DFT results

beta-Ga₂O₃ [C2/m], hafnium dopant on a gallium site paired with a gallium vacancy, charge -1, spin 1/2, on the Ga site with 4 O at a mean 1.84 Å and the Ga site with 4 O at a mean 1.84 Å, about Cs symmetry, nucleus: Ga with 6 O at 1.93 to 2.11 Å, 1.99 Å from the atom with the most spin, mean of 2 alike; DFT-HSE06 (remark: this charge is never the stable one; the isotropic part lacks core polarization); ⁶⁹Ga isotropic hyperfine coupling -83.7 MHz; ⁶⁹Ga anisotropic hyperfine parameter b (A∥ = a + 2b) -0.75 MHz
zinc-blende GaP [F-43m], Ti on Ga's site, charge -1, spin 1, about Td symmetry, nucleus: Ga with 4 P at 2.33 to 2.37 Å, 3.87 Å from the atom with the most spin, mean of 12 alike; r2SCAN on HSE06 geometries (remark: the isotropic part lacks core polarization; in a test radical the isotropic part was over 25% off the all-electron value); ⁶⁹Ga isotropic hyperfine coupling 78.6 MHz; ⁶⁹Ga anisotropic hyperfine parameter b (A∥ = a + 2b) 1.53 MHz
hexagonal GaN, fluorine dopant on a nitrogen site paired with an indium dopant on a gallium site, charge +1, spin 1/2, about Cs symmetry, nucleus: Ga with 4 N at 1.93 to 1.95 Å, 3.26 Å from the atom with the most spin, mean of 2 alike; DFT-HSE06 (remark: this charge is never the stable one; the isotropic part lacks core polarization); ⁶⁹Ga isotropic hyperfine coupling 32.4 MHz; ⁶⁹Ga anisotropic hyperfine parameter b (A∥ = a + 2b) 2.13 MHz
zincblende GaAs, boron dopant on a gallium site paired with antisite gallium on the arsenic sublattice, charge +1, spin 1/2, about Cs symmetry, nucleus: Ga with 3 As at 2.44 to 2.47 Å and 1 Ga at 2.57 Å, 2.57 Å from the atom with the most spin, mean of 2 alike; DD-PBE0 on HSE06 geometries (remark: probably depends on the cell's size; the isotropic part lacks core polarization); ⁶⁹Ga isotropic hyperfine coupling 242 MHz; ⁶⁹Ga anisotropic hyperfine parameter b (A∥ = a + 2b) 36.6 MHz